Simulation summary

gaseous V(OiPr)3, name: triisopropoxovanadium
functional: binary-encounter-Bethe (BEB) theory on G0W0 levels//ωB97X-D3(BJ)
remark: not checked against measurements
total ionisation cross section σ$_{ion}$ for 8 eV electrons: 0.0193 Å²
total ionisation cross section σ$_{ion}$ for 10 eV electrons: 0.253 Å²
total ionisation cross section σ$_{ion}$ for 12 eV electrons: 1.29 Å²
total ionisation cross section σ$_{ion}$ for 15 eV electrons: 4.49 Å²
total ionisation cross section σ$_{ion}$ for 20 eV electrons: 12.3 Å²
total ionisation cross section σ$_{ion}$ for 30 eV electrons: 23.8 Å²

gaseous SnHEt2, name: diethylhydridotin
functional: binary-encounter-Bethe (BEB) theory on G0W0 levels//ωB97X-D3(BJ)
remark: not checked against measurements
total ionisation cross section σ$_{ion}$ for 8 eV electrons: 0.0744 Å²
total ionisation cross section σ$_{ion}$ for 10 eV electrons: 0.530 Å²
total ionisation cross section σ$_{ion}$ for 12 eV electrons: 1.45 Å²
total ionisation cross section σ$_{ion}$ for 15 eV electrons: 3.48 Å²
total ionisation cross section σ$_{ion}$ for 20 eV electrons: 7.67 Å²
total ionisation cross section σ$_{ion}$ for 30 eV electrons: 13.2 Å²

gaseous CoH(chd), name: (1,3-cyclohexadiene)hydridocobalt
functional: binary-encounter-Bethe (BEB) theory on G0W0 levels//ωB97X-D3(BJ)
remark: not checked against measurements
total ionisation cross section σ$_{ion}$ for 8 eV electrons: 0.0438 Å²
total ionisation cross section σ$_{ion}$ for 10 eV electrons: 0.614 Å²
total ionisation cross section σ$_{ion}$ for 12 eV electrons: 1.51 Å²
total ionisation cross section σ$_{ion}$ for 15 eV electrons: 3.48 Å²
total ionisation cross section σ$_{ion}$ for 20 eV electrons: 7.36 Å²
total ionisation cross section σ$_{ion}$ for 30 eV electrons: 13.2 Å²

gaseous RuCp(dmpd), name: (cyclopentadienyl)(2,4-dimethylpentadienyl)ruthenium
functional: binary-encounter-Bethe (BEB) theory on G0W0 levels//ωB97X-D3(BJ)
remark: not checked against measurements
total ionisation cross section σ$_{ion}$ for 8 eV electrons: 0.278 Å²
total ionisation cross section σ$_{ion}$ for 10 eV electrons: 1.99 Å²
total ionisation cross section σ$_{ion}$ for 12 eV electrons: 4.27 Å²
total ionisation cross section σ$_{ion}$ for 15 eV electrons: 8.72 Å²
total ionisation cross section σ$_{ion}$ for 20 eV electrons: 17.1 Å²
total ionisation cross section σ$_{ion}$ for 30 eV electrons: 28.8 Å²

gaseous BMe2, name: dimethylboron
functional: binary-encounter-Bethe (BEB) theory on G0W0 levels//ωB97X-D3(BJ)
remark: not checked against measurements
total ionisation cross section σ$_{ion}$ for 8 eV electrons: 0.0772 Å²
total ionisation cross section σ$_{ion}$ for 10 eV electrons: 0.389 Å²
total ionisation cross section σ$_{ion}$ for 12 eV electrons: 0.660 Å²
total ionisation cross section σ$_{ion}$ for 15 eV electrons: 1.36 Å²
total ionisation cross section σ$_{ion}$ for 20 eV electrons: 3.45 Å²
total ionisation cross section σ$_{ion}$ for 30 eV electrons: 6.30 Å²

gaseous IrMe2, name: dimethyliridium
functional: binary-encounter-Bethe (BEB) theory on Hartree-Fock orbitals with an ωB97M-V threshold
remark: not checked against measurements
total ionisation cross section σ$_{ion}$ for 8 eV electrons: 0.00557 Å²
total ionisation cross section σ$_{ion}$ for 10 eV electrons: 0.410 Å²
total ionisation cross section σ$_{ion}$ for 12 eV electrons: 1.18 Å²
total ionisation cross section σ$_{ion}$ for 15 eV electrons: 2.75 Å²

gaseous MnCp(NH2), name: amido(cyclopentadienyl)manganese
functional: binary-encounter-Bethe (BEB) theory on G0W0 levels//ωB97X-D3(BJ)
remark: not checked against measurements
total ionisation cross section σ$_{ion}$ for 8 eV electrons: 0.0353 Å²
total ionisation cross section σ$_{ion}$ for 10 eV electrons: 0.682 Å²
total ionisation cross section σ$_{ion}$ for 12 eV electrons: 1.69 Å²
total ionisation cross section σ$_{ion}$ for 15 eV electrons: 3.74 Å²
total ionisation cross section σ$_{ion}$ for 20 eV electrons: 7.61 Å²
total ionisation cross section σ$_{ion}$ for 30 eV electrons: 13.2 Å²

gaseous HfBr2, name: hafnium dibromide
functional: binary-encounter-Bethe (BEB) theory on G0W0 levels//ωB97X-D3(BJ)
remark: not checked against measurements; spin-contaminated
total ionisation cross section σ$_{ion}$ for 8 eV electrons: 0.0483 Å²
total ionisation cross section σ$_{ion}$ for 10 eV electrons: 0.672 Å²
total ionisation cross section σ$_{ion}$ for 12 eV electrons: 1.64 Å²
total ionisation cross section σ$_{ion}$ for 15 eV electrons: 4.37 Å²
total ionisation cross section σ$_{ion}$ for 20 eV electrons: 7.92 Å²
total ionisation cross section σ$_{ion}$ for 30 eV electrons: 11.7 Å²